When gaseous Co(N(CH3)2)(CO)3 is calculated with ωB97M-V//ωB97X-D3(BJ) (remark: a ground state's spin is unsure), the E(singlet) − E(triplet) is 21.5 kJ mol⁻¹.